According to transition-state theory with Eckart tunneling on ωB97M-V//ωB97X-D3(BJ), the vapor-phase conversion of IrF6 to Ir(CH3C(O)O)F5 by protonolysis with CH3C(O)OH (byproduct HF) (remark: this method missed its lab check on rates; strong spin-orbit coupling is left out) has a log10 P_rxn (per collision, T = 100 °C, high-pressure limit) of -18.1, a log10 P_rxn (per collision, T = 200 °C, high-pressure limit) of -15.0, a log10 P_rxn (per collision, T = 300 °C, high-pressure limit) of -12.9 and a log10 P_rxn (per collision, T = 400 °C, high-pressure limit) of -11.5.